DFT results

Ba₇In₄ intermetallic [P6̄m2, #187] by r²SCAN -> magnetisation μ0M 0.008 T, DOS spin polarization at EF 23 %
YZrCu₃ intermetallic [Cmcm, #63] by r²SCAN -> magnetisation μ0M 0.043 T, DOS spin polarization at EF 12 %
CoNi₉Rh₂ intermetallic [P4/mmm, #123] by r²SCAN -> magnetisation μ0M 0.95 T, DOS spin polarization at EF -69 %
La₃AgMn₄O₁₂ (lanthanum silver manganese oxide) [P2, #3] by r²SCAN+U -> magnetisation μ0M 0.71 T, DOS spin polarization at EF 100 %